Simulation summary

aqueous [Cu(C2H8N2)3]²⁺, octahedral, doublet, ligand bound by 6 amine N; ligand, in any protonation state: ethylenediamine by B3LYP-D4/C-PCM with no outer waters → shortest Cu–amine N bond distance 2.080 Å, longest bond from Cu to a ligand amine N 2.439 Å